Calculated properties

Task: estimate the r2SCAN result for HfTi3Fe4Sb4 [P-43m, No. 215].
Answer: bulk modulus 107 GPa

Task: estimate the r2SCAN result for NiTa2N3 [P63/mcm, No. 193].
Answer: bulk modulus 313 GPa